Computed values

compound & symmetry & system & theory & remark & result \\
\hline
a single Mo adatom on two layers of pseudomorphic Nb on Mo(110) & - & - & RPBE & not checked against measurements; the added element's arrangement is assumed & minimum activation energy for surface diffusion by hopping 0.271 eV \\
β-Si3N4(0001) with 6.0 NH2 and 6.0 NH per nm² & - & band of the torsion of NH2 bonded to Mo (one mode per cell) at the reacting site after the step N-MoCl4* + NH3 → N-MoCl3(NH2)* + HCl (earlier: MoCl5 binds at N-H and loses Cl as HCl; one surface proton had also moved), 1.5 nm² cell & rev-vdW-DF2 & not checked against measurements; the product may have lower forms; less sure, as it couples to atoms that were held & per-cell infrared absorption intensity for light polarized normal to the surface 13 km/mol \\
Si (silicon) & - & point defect Co_i, charge +1, spin 1, about Td symmetry, nucleus: Co with 10 Si at 2.42 to 2.74 Å, part of the defect and with the most spin & PBEsol on HSE06 geometries & transition-metal guests' couplings missed their lab check; the orbital term is left out, and may be large & isotropic hyperfine coupling constant of ⁵⁹Co -88.8 MHz; ⁵⁹Co dipolar hyperfine term A_dip (A_∥ = A_iso + 2A_dip) 0.00 MHz \\
amorphous In2O3 (a-In2O3) & - & In atom (bonded to 5 O; 2.88 Å from the defect) at interstitial H (charge -1; as a hydroxyl; nearest metals In at 2.6 Å, In at 2.6 Å, In at 2.8 Å, In at 2.9 Å and In at 3.0 Å) & r2SCAN & not checked against measurements; a learned potential made the glass; it may ionize in a larger cell; metals trap two of the electrons, and in HSE06 such forms are almost never as stable as charge +1; includes a lasting rearrangement of the glass; without the cell's charged background, about 0.2 eV higher per unit of positive charge; with the core hole its sign may differ & initial-state In 1s core-level binding energy shift relative to the In average in the defect-free film 0.45 eV; In 1s BE shift (initial state only, same atom, defective minus pristine) 0.06 eV \\
metal–ferroelectric–metal stack (P4mm BaTiO3 (001) film, IrAl (001) electrodes with Ir termination, short-circuited) & - & 17 cation layers, BaO-terminated, CsCl-type IrAl strained to match the film, abrupt interfaces, single domain & r2SCAN+rVV10 & not checked against measurements & average out-of-plane polar off-centering of cations relative to anions in the bulk 0.14 angstrom \\
the product complex of the gas-phase reaction Al(CH3CH(CH3)O)(CH3)2 + Si(NH2)4 → Al(CH3CH(CH3)O)(CH3)(NH2) + Si(CH3)(NH2)3 & - & singlet; second reactant: a molecular model of an amino group; surface modeled: silicon nitride & PW6B95-D3(BJ)//ωB97X-D3(BJ) & not checked against measurements & enthalpy relative to the separated reactants at 298 K -128.9 kJ mol⁻¹ \\
polar orthorhombic (Pca21) Hf0.5Zr0.5O2 with Ga on 3.12% of the cation sites and F on 1.56% of the anion sites & - & stress-free, one quasi-random Zr16Hf15GaO63F cell, lowest unconstrained path found for polarization reversal in 32 formula units & PBEsol & not checked against measurements; its saddle is one of uniform reversal & polarization switching barrier 47.6 meV per formula unit \\
a shorted capacitor of tetragonal (P4mm) PbTiO3 (001) between Pt(001) electrodes & - & 13 cation planes thick, ending in TiO2, fcc Pt strained to fit the film, abrupt single-domain model & PBEsol on r2SCAN+rVV10 geometries & not checked against measurements; a band edge is near the Fermi level in r2SCAN+rVV10, so carriers may spill into the film & internal electric field along the film normal (positive along the polarization) -2.1 MV/cm \\
a-In–Ga–Zn–O with cation ratio In:Ga:Zn = 2:1:1 & - & O atom (bonded to 3 In and 1 Ga; 3.13 Å from the defect) at an O vacancy (charge 0; the missing O was bonded to 2 In and 1 Ga; nearest metals Ga at 1.6 Å, In at 1.7 Å, In at 2.2 Å, Zn at 3.8 Å and In at 3.9 Å) & r2SCAN & such values missed their lab check; a learned potential made the glass & ¹⁷O QCC (C_Q) -2.20 MHz; quadrupolar asymmetry parameter η_Q 0.35 \\
bare TiN (100) substrate & - & C atom (in C3H9Si; bonded to 3 H and Si; one of 3 alike) of the adsorbed product of the step SiMe3Cl → SiMe3* + Cl*, 0.86 nm⁻² coverage & RPBE ΔSCF on r2SCAN+rVV10 geometries & its lab check passed, but had no case like this; the product may have lower forms & C 1s binding energy (referenced to the Fermi level, calibrated to one measured line) 285.15 eV \\
Si3N4/Al0.25Ga0.75N system (polar Al0.25Ga0.75N orientations) & - & N atom (bonded to 3 Si at 1.61 to 1.72 Å; 3.4 Å from the defect's centre; 5.6 Å into the amorphous Si3N4 from the interface at the N face (000-1) of Al0.25Ga0.75N) at an N vacancy (charge -1; 3.4 Å into the amorphous Si3N4 from the interface at the metal face (0001) of Al0.25Ga0.75N) in a stack & PBEsol ΔSCF on HSE06 geometries & atoms' shifts narrowly missed their lab check; one small model of the interface & ΔE_B(N 1s) relative to the same atom in the defect-free system -0.83 eV; N 1s initial-state shift referenced to the same atom without the defect -1.01 eV; final-state (screening) contribution to the N 1s binding energy shift relative to the same atom in the defect-free structure 0.18 eV \\
ZnO (zinc(II) oxide) & - & point defect H_O, defect charge of +1 & r2SCAN + T-matrix & not checked against measurements; the defect's scattering is probably a little low; a weak resonance can come from the cell's size; rough, as an atom is too loosely held to be harmonic & frequency of resonant phonon scattering 1.0 THz \\
free pair of neutral yttrium and barium atoms & - & lowest-energy state found, with respect to the isolated atoms & scalar-relativistic r2SCAN & not checked against measurements & interaction energy at a separation of 2.4 Å 0.643 eV; interaction energy at a separation of 2.6 Å -0.323 eV; interaction energy at a separation of 2.8 Å -0.766 eV \\
Cu & Fm-3m & free-standing 1.24 nm thick (111) film, 6 atomic layers, with 9 H atoms/nm² adsorbed in an ordered layer on the top face & r2SCAN & - & adsorption height of H relative to the highest film atom 0.85 angstrom; minimum distance between adsorbed H and its nearest Cu neighbor 1.70 angstrom \\
the reaction CH2C(C)CH* → CH2CC* + CH* on Al-terminated RuAl(100) & - & - & harmonic transition-state theory on RPBE//rev-vdW-DF2 & - & log10 of the forward rate constant in s⁻¹ at 200 °C 1.3; log10 of the forward rate constant in s⁻¹ at 300 °C 3.5; log10 of the forward rate constant in s⁻¹ at 400 °C 5.1; log10 k_b (s⁻¹ per site, unit coverages) at 300 °C 2.9 \\
cyclo[CH2CH2CH2CH2CH2](ads) on Rh(111) & - & - & rev-vdW-DF2 & - & longest intra-adsorbate C-C bond length 1.55 angstrom \\